First-principles data

| Compound | Space group | Theory | Remark | Mean bond length between the Hf site and its 2 nearest neighbours [Å] |
|---|---|---|---|---|
| HfTi5C2 | Pm | PBEsol | doubtful | 2.226 |